DFT results

According to DFT (PBEsol), an atomically thin sheet of CuTe₂Cl (+2.4% biaxial strain in its plane) has an energy relative to the unstrained cell of 3.762 meV/atom and a mean in-plane stress, positive in tension of 0.548 N/m.
According to DFT (PBEsol), WTiV2Si4 (Pmm2) (-2.25% biaxial strain in the (100) plane) has a density of states within about 0.2 eV of the Fermi level of 0.492 states/eV per atom, an energy relative to the unstrained cell of 9.318 meV/atom and a mean in-plane stress, positive in tension of -4.545 GPa.
At the DFT-LDA level, Ni3O4 (Fd-3m) shows a density of states within about 0.4 eV of the Fermi level of 0.587 states/eV per atom.
At the PET-OMAD-S+D3(BJ) (machine-learned potential) level, HfZrO4 (Cmmm) (+1% uniaxial strain along [001]) shows an energy relative to the unstrained cell of 1.328 meV/atom and a uniaxial stress, positive in tension of 3.474 GPa.
According to DFT-LDA, orthorhombic GaAl₂B₃N₆ (Amm2) (at 1 GPa) has a volume of 10.7 Å³/atom.
According to r2SCAN meta-GGA, trigonal Ga₂BP₃ (P3m1) has a lattice constant a of 3.647 Å, a lattice constant c of 9.033 Å, a density of 3.882 g/cm³ and a mean distance to the nearest neighbour of 2.162 Å.
At the DFT (PBE) level, hcp rhodium (+0.5% uniaxial strain along [0001]) shows a mean transverse strain of -0.158 %.
According to DFT (PBE), hexagonal close-packed zinc has a density of states within about 0.2 eV of the Fermi level of 0.203 states/eV per atom and a mean Fermi velocity of 13.53 10⁵ m/s.
According to rev-vdW-DF2, hexagonal Fe₂AsBr (P-6m2) (at 10 GPa) has a density of states within about 0.2 eV of the Fermi level of 0.928 states/eV per atom, a mean Fermi velocity of 2.149 10⁵ m/s, a spin polarisation near the Fermi level of -38.42 % and a largest spin moment on one atom of 1.701 μB.
At the PBE+D3(BJ) level, monoclinic CdCuO₂ (P2₁/m) shows a volume of 12.8 Å³/atom.
According to MS2, monoclinic Hf₃Zr₃SiC₂N₃ (Cm) (+1.6% biaxial strain in the (001) plane) has a density of states within about 0.4 eV of the Fermi level of 0.270 states/eV per atom.
According to DFT (PBEsol), tetragonal ordered BaZr₀.₅Ti₀.₅O₃ (P4/mmm) (+0.8% uniaxial strain along [001]) has a mean transverse strain of -0.180 %.
At the MACE-MPA-0 (machine-learned potential) level, orthorhombic ordered Co₂Hf₀.₅Zr₀.₅Si₂ (Cmmm) (+3% uniaxial strain along [010], other dimensions held) shows an energy relative to the unstrained cell of 10.11 meV/atom and a uniaxial stress, positive in tension of 7.743 GPa.
At the AM05 level, cubic ScPb₂BiO₆ (Fm-3m) shows an electron effective mass of 0.43 m_e.
Experiment gives SiO2 (P3121) a band gap of 9.0 eV (quartz, approximate). According to GW (G0W0@PBE), alpha-quartz silica (P3₁21) has a calculated band gap of 8.70 eV.
As measured, TiO2 (I41/amd) has a smallest direct gap of 3.5 eV (anatase). At the DFT-LDA level, anatase TiO2 (I41/amd) shows a calculated smallest direct gap of 2.376 eV.
Measurements on ZrO2 (tetragonal, P42/nmc) find a smallest direct gap of 5.87 eV (film, nanostructure, 5 nm layers in Al2O3 nanolaminate, Al2O3 absorption subtracted, optical transmission and reflection). At the WC level, tetragonal zirconia shows a calculated smallest direct gap of 4.076 eV.
According to DFT (PBE), monoclinic ordered Zn₀.₅Cd₀.₅Cu₂SiSe₄ (Pm) has a hole mass (harmonic mean over directions) of 0.228 m_e.
At the vdW-DF-cx level, HfZrSiO6 (P3m1) shows an electron effective mass of 1.51 m_e.
According to PBE+D3(BJ), orthorhombic ordered Sn₀.₅Si₀.₅O₂ (F222) (-2% biaxial strain in the (001) plane) has a volume of 17.0 Å³/atom.
According to PET-OMat-S (machine-learned potential), tetragonal KMoO₄ (I4₁/a) (remark: without LO-TO splitting) has a highest zone-center phonon of 799 cm-1.
According to PET-OMat-S (machine-learned potential), theta-Al₂Cu (+1% biaxial strain in the (001) plane) has an energy relative to the unstrained cell of 1.433 meV/atom and a mean in-plane stress, positive in tension of 1.556 GPa.
At the PET-OMat-S (machine-learned potential) level, tetragonal MnCoNi₆ (P4/mmm) (+1.6% biaxial strain in the (001) plane, other dimensions held) shows an energy relative to the unstrained cell of 6.777 meV/atom and a mean in-plane stress, positive in tension of 5.980 GPa.
At the DFT (PBEsol) level, CoAuIn2 (Cmmm) (remark: doubtful: the average over energy may be far from the value at the Fermi level itself, and can even change the other way) shows a density of states within about 0.4 eV of the Fermi level of 0.693 states/eV per atom and a spin polarisation near the Fermi level of -41.25 %.